Compound  Case  Method  Remark  Shortest bond length C-C [Å]  Longest bond length C-C [Å]  Bond length C-Si (to the adsorbate) [Å]
hydrogen-free diamond(100) (2×1) symmetric-dimer surface  surface C atom (bonded to 3 C, and to Si of the adsorbate; 0.2 Å above the adsorbate-free surface's top heavy atom) beside reacted SiCl4 (split into Cl3Si (on C) and Cl (on C)), at a coverage of 0.99/nm²  r2SCAN+rVV10  other products may be lower  1.56  1.66  1.95